formula, space group, system, functional, result
Fe, No. 191, "(10-10) face, t_film = 7.8 Å", DFT (r2SCAN), density of states within about 0.2 eV of the Fermi level 0.829 states/eV per atom; largest spin moment on one atom 3.049 μB
Y2ScZr3N6, No. 12, -, HISS+SOC, density of states within about 0.4 eV of the Fermi level 0.210 states/eV per atom